Calculated properties

formula, case, method, remark, out-of-plane electric field E_film (negative if opposed to the polarization P) [MV/cm]
a shorted capacitor of tetragonal (P4mm) PbTiO3 (001) between SrO-ended SrRuO3(001) electrodes, "25 cation planes thick, ending in TiO2, cubic perovskite SrRuO3 strained to fit the film, abrupt single-domain model", TASK on r2SCAN+rVV10 geometries, "not checked against measurements; sensitive to spin; carriers spilled into the film in r2SCAN+rVV10, so barriers and fields reflect a pinned band edge, not the interface", -4.8
wurtzite Al0.67Sc0.33N(0001) capacitor with short-circuited Al(111) electrodes, "8 cation planes thick, ordered alloy with zigzag chains of the rarer cation, fcc Al strained to fit the film, abrupt single-domain model, with 1 N added for each outermost cation at its top interface, polarized toward the top interface", r2SCAN+rVV10, "not checked against measurements; an electrode reconstructed; a band edge is near the Fermi level in r2SCAN+rVV10, so carriers may spill into the film", -3.9
slab of hexagonal wurtzite AlN(0001) in contact on both sides with the (0001) surface of short-circuited rhenium electrodes, "8 cation planes thick, hcp Re strained to fit the film, abrupt single-domain model", LDA on r2SCAN+rVV10 geometries, not checked against measurements, 1.4
(0001)-oriented WZ Al0.67Sc0.33N between two shorted SrNbO3(001) electrodes terminated by SrO planes, "8 cation planes thick, ordered alloy with zigzag chains of the rarer cation, cubic perovskite SrNbO3 strained to fit the film, abrupt single-domain model", PBEsol on r2SCAN+rVV10 geometries, "not checked against measurements; an electrode reconstructed; carriers spilled into the film in r2SCAN+rVV10, so barriers and fields reflect a pinned band edge, not the interface", -12.4
a shorted capacitor of polar (Pca21) Hf0.5Zr0.5O2 (001) between Mo(110) electrodes, "8 cation planes thick, ordered alloy, bcc Mo strained to fit the film, abrupt single-domain model, polarization counted from cubic fluorite, with Ti in place of all the outermost cations at its top interface, polarized away from the top interface", LDA on r2SCAN+rVV10 geometries, not checked against measurements, 0.9
wurtzite Al0.67Sc0.33N(0001) capacitor with short-circuited Pt(111) electrodes, "8 cation planes thick, ordered alloy with zigzag chains of the rarer cation, fcc Pt strained to fit the film, abrupt single-domain model, with Si in place of all the outermost cations at its top interface, polarized toward the top interface", RPBE on r2SCAN+rVV10 geometries, not checked against measurements; an electrode reconstructed, 3.9
short-circuited capacitor of tetragonal P4mm KNbO3(001) with Ni-terminated NiAl(001) electrodes, "thickness 17 cation planes, terminated by NbO2, NiAl in the CsCl structure strained to match the ferroelectric, abrupt junctions, single-domain state", RPBE on r2SCAN+rVV10 geometries, "not checked against measurements; sensitive to the k-mesh; carriers spilled into the film in r2SCAN+rVV10, so barriers and fields reflect a pinned band edge, not the interface", -1.1
wurtzite GaN(0001) capacitor with short-circuited Cr(110) electrodes, "8 cation planes thick, bcc Cr strained to fit the film, single domain", LDA on r2SCAN+rVV10 geometries, "not checked against measurements; an interface reacted; sensitive to spin; carriers spilled into the film in r2SCAN+rVV10, so barriers and fields reflect a pinned band edge, not the interface", 7.7
(001)-oriented polar orthorhombic Hf0.5Zr0.5O2 (space group Pca2_1) between short-circuited (110)-oriented tungsten electrodes, "bcc tungsten constrained to the film's in-plane cell, ordered alloy 8 cationic layers thick, one domain, sharp interfaces, 1/2 surplus nitrogen per outer-layer cation on the top-electrode side, polarization defined against cubic fluorite and pointing to that side", r2SCAN+rVV10, not checked against measurements, 1.3
short-circuited capacitor of tetragonal P4mm BaTiO3(001) with Ir-terminated IrAl(001) electrodes, "thickness 17 cation planes, terminated by BaO, IrAl in the CsCl structure strained to match the ferroelectric, abrupt junctions, single-domain state", RPBE on r2SCAN+rVV10 geometries, "not checked against measurements; the electrode is strained by up to 6.2%; carriers spilled into the film in r2SCAN+rVV10, so barriers and fields reflect a pinned band edge, not the interface", 2.7
a shorted capacitor of wurtzite Al0.67Sc0.33N (0001) between B-ended ZrB2(0001) electrodes, "8 cation planes thick, ordered alloy with zigzag chains of the rarer cation, AlB2-type ZrB2 strained to fit the film, abrupt single-domain model", TASK on r2SCAN+rVV10 geometries, not checked against measurements, 6.8
(001)-oriented polar orthorhombic HfO2 (space group Pca2_1) between short-circuited (110)-oriented vanadium electrodes, "t = 8 cation planes, V (bcc) strained to film, abrupt, single-domain, P relative to Fm-3m fluorite", RPBE on r2SCAN+rVV10 geometries, not checked against measurements, -1.8